Simulation summary

| Compound | Space group | Theory | Colour parameter L* | Redness (a*) | CIELAB b* (+ yellow, − blue) | C* (CIELAB color) |
|---|---|---|---|---|---|---|
| MgPd8Sb2 | Immm | DFT (r2SCAN) | 82 | 0.00 | 5 | 5 |
| Cu3AsO4 | P-43m | DFT (r2SCAN) | 49 | -7 | 3 | 8 |
| FePd2Au | P4/mmm | DFT (r2SCAN) | 86 | -1 | 4 | 4 |
| MoB2 | P6_3/mmc | DFT (r2SCAN) | 73 | 4 | 1 | 4 |
| CrPdAl2 | P4/mmm | DFT (r2SCAN) | 73 | 1 | -2 | 2 |
| Sc3Pd5 | Cmmm | DFT (r2SCAN) | 75 | -1 | 4 | 4 |
| Ta2Mo3 | P4/mmm | DFT (r2SCAN) | 78 | 2 | 2 | 3 |
| Ti4CuC2S | P-6m2 | DFT (r2SCAN) | 72 | 4 | -3 | 5 |